Task: estimate the DFT (r2SCAN) result for Ca2TeO5 [C2/c].
Answer: bandgap pressure coefficient α_P 50.4 meV/GPa, computed change in band gap per unit volumetric strain -6.04 eV, computed change in the smallest direct energy gap per unit volumetric strain -6.38 eV and hydrostatic bulk modulus 120 GPa

Task: estimate the r2SCAN+rVV10 result for MgSb4Se7 [C2/m].
Answer: bandgap pressure coefficient α_P -34.1 meV/GPa, computed change in band gap per unit volumetric strain 0.99 eV, computed change in the smallest direct energy gap per unit volumetric strain 0.99 eV and hydrostatic bulk modulus 29.0 GPa

Task: estimate the r2SCAN+rVV10 result for zero-dimensional perovskite Cs4SnBr6.
Answer: bandgap pressure coefficient α_P -78.3 meV/GPa, computed change in band gap per unit volumetric strain 1.13 eV, computed change in the smallest direct energy gap per unit volumetric strain 1.01 eV and hydrostatic bulk modulus 14.5 GPa

Q: What does r2SCAN+U give for ZrVO4 [P21/c]?
A: The bandgap pressure coefficient α_P is -6.7 meV/GPa, the computed change in band gap per unit volumetric strain is 1.49 eV, the computed change in the smallest direct energy gap per unit volumetric strain is 1.10 eV, the relative change in magnetic moment per unit volumetric strain, (dM/M)/(dV/V) is 0.66 and the hydrostatic bulk modulus is 222 GPa.

Task: estimate the DFT (r2SCAN) result for Ba7Pt(BO3)6 [R-3].
Answer: bandgap pressure coefficient α_P 24.4 meV/GPa, computed change in band gap per unit volumetric strain -1.71 eV, computed change in the smallest direct energy gap per unit volumetric strain -1.80 eV and hydrostatic bulk modulus 70.2 GPa

Task: estimate the r2SCAN+rVV10 result for MgZn2Br6·6H2O [Immm].
Answer: bandgap pressure coefficient α_P 20.2 meV/GPa, computed change in band gap per unit volumetric strain -0.37 eV, computed change in the smallest direct energy gap per unit volumetric strain -0.37 eV and hydrostatic bulk modulus 18.5 GPa

Q: What does DFT (r2SCAN) give for CsBe2F5 [P4132]?
A: The bandgap pressure coefficient α_P is 179 meV/GPa, the computed change in band gap per unit volumetric strain is -4.55 eV, the computed change in the smallest direct energy gap per unit volumetric strain is -4.62 eV and the hydrostatic bulk modulus is 25.4 GPa.

Q: What does r2SCAN+rVV10 give for C16H40CuN14 [I4/m]?
A: The bandgap pressure coefficient α_P is 9.9 meV/GPa, the computed change in band gap per unit volumetric strain is -0.12 eV, the computed change in the smallest direct energy gap per unit volumetric strain is -0.03 eV and the hydrostatic bulk modulus is 11.8 GPa.

Q: What does r2SCAN+U+rVV10 give for MoN2F5 [Immm]?
A: The bandgap pressure coefficient α_P is -80.8 meV/GPa, the computed change in band gap per unit volumetric strain is 0.79 eV, the computed change in the smallest direct energy gap per unit volumetric strain is 0.08 eV, the relative change in magnetic moment per unit volumetric strain, (dM/M)/(dV/V) is 0.02 and the hydrostatic bulk modulus is 9.8 GPa.

Q: What does DFT (r2SCAN) give for La2MgPtO6 [P21/c]?
A: The bandgap pressure coefficient α_P is 24.5 meV/GPa, the computed change in band gap per unit volumetric strain is -3.84 eV, the computed change in the smallest direct energy gap per unit volumetric strain is -4.09 eV and the hydrostatic bulk modulus is 156 GPa.

Q: What does DFT (r2SCAN) give for ZnMoO4 [P-1]?
A: The bandgap pressure coefficient α_P is -8.5 meV/GPa, the computed change in band gap per unit volumetric strain is 0.59 eV, the computed change in the smallest direct energy gap per unit volumetric strain is 0.45 eV and the hydrostatic bulk modulus is 69.8 GPa.

Q: What does r2SCAN+U give for Bi3Mn2Sb3O14 [R-3m]?
A: The bandgap pressure coefficient α_P is -11.6 meV/GPa, the computed change in band gap per unit volumetric strain is 1.93 eV, the relative change in magnetic moment per unit volumetric strain, (dM/M)/(dV/V) is 0.05 and the hydrostatic bulk modulus is 167 GPa.

Q: What does r2SCAN+rVV10 give for Ni3P2S8 [P-3m1]?
A: The bandgap pressure coefficient α_P is -9.2 meV/GPa, the computed change in band gap per unit volumetric strain is 0.21 eV, the computed change in the smallest direct energy gap per unit volumetric strain is -0.26 eV and the hydrostatic bulk modulus is 23.0 GPa.

Task: estimate the DFT (r2SCAN) result for FeV2Se4 [Cm].
Answer: bandgap pressure coefficient α_P -13.7 meV/GPa, computed change in band gap per unit volumetric strain 0.92 eV, computed change in the smallest direct energy gap per unit volumetric strain 0.96 eV, relative change in magnetic moment per unit volumetric strain, (dM/M)/(dV/V) 0.59 and hydrostatic bulk modulus 67.2 GPa

Task: estimate the r2SCAN+U result for Cr3Ti(PO4)6 [P1].
Answer: bandgap pressure coefficient α_P 24.9 meV/GPa, computed change in band gap per unit volumetric strain -1.48 eV, computed change in the smallest direct energy gap per unit volumetric strain -1.98 eV, relative change in magnetic moment per unit volumetric strain, (dM/M)/(dV/V) 0.96 and hydrostatic bulk modulus 59.4 GPa

Task: estimate the r2SCAN+rVV10 result for C10H10Br2N2O3 [P-1].
Answer: bandgap pressure coefficient α_P -109 meV/GPa, computed change in band gap per unit volumetric strain 1.17 eV, computed change in the smallest direct energy gap per unit volumetric strain 0.77 eV and hydrostatic bulk modulus 10.7 GPa

Q: What does DFT (r2SCAN) give for Zn4V2O9 [P21]?
A: The bandgap pressure coefficient α_P is -25.3 meV/GPa, the computed change in band gap per unit volumetric strain is 2.75 eV, the computed change in the smallest direct energy gap per unit volumetric strain is 2.84 eV and the hydrostatic bulk modulus is 109 GPa.

Task: estimate the r2SCAN+rVV10 result for C3H3CsN2O3S [P21/c].
Answer: bandgap pressure coefficient α_P -3.6 meV/GPa, computed change in band gap per unit volumetric strain 0.07 eV, computed change in the smallest direct energy gap per unit volumetric strain 0.21 eV and hydrostatic bulk modulus 19.0 GPa

Q: What does DFT (r2SCAN) give for PrVO4 [P21/c] (remark: 4f levels left out)?
A: The bandgap pressure coefficient α_P is 8.3 meV/GPa, the computed change in band gap per unit volumetric strain is -0.92 eV, the computed change in the smallest direct energy gap per unit volumetric strain is -1.45 eV and the hydrostatic bulk modulus is 111 GPa.

Q: What does DFT (r2SCAN) give for GaRhS3 [Pnma]?
A: The bandgap pressure coefficient α_P is -46.2 meV/GPa, the computed change in band gap per unit volumetric strain is 1.99 eV, the computed change in the smallest direct energy gap per unit volumetric strain is 0.80 eV and the hydrostatic bulk modulus is 43.1 GPa.

Task: estimate the r2SCAN+rVV10 result for Rb2SbCl3F2 [P-1].
Answer: bandgap pressure coefficient α_P -141 meV/GPa, computed change in band gap per unit volumetric strain 2.99 eV, computed change in the smallest direct energy gap per unit volumetric strain 2.81 eV and hydrostatic bulk modulus 21.2 GPa

Q: What does r2SCAN+U give for MnTiSb2O8 [Cmmm]?
A: The bandgap pressure coefficient α_P is 3.2 meV/GPa, the computed change in band gap per unit volumetric strain is -0.59 eV, the computed change in the smallest direct energy gap per unit volumetric strain is -0.30 eV, the relative change in magnetic moment per unit volumetric strain, (dM/M)/(dV/V) is 0.10 and the hydrostatic bulk modulus is 184 GPa.

Q: What does DFT (r2SCAN) give for RbSb2(PO4)(SO4)2 [P-1]?
A: The bandgap pressure coefficient α_P is 13.6 meV/GPa, the computed change in band gap per unit volumetric strain is -0.36 eV, the computed change in the smallest direct energy gap per unit volumetric strain is -0.61 eV and the hydrostatic bulk modulus is 26.5 GPa.

Q: What does r2SCAN+rVV10 give for AgPF6 [R-3m]?
A: The bandgap pressure coefficient α_P is 16.9 meV/GPa, the computed change in band gap per unit volumetric strain is -0.76 eV, the computed change in the smallest direct energy gap per unit volumetric strain is -0.87 eV and the hydrostatic bulk modulus is 45.2 GPa.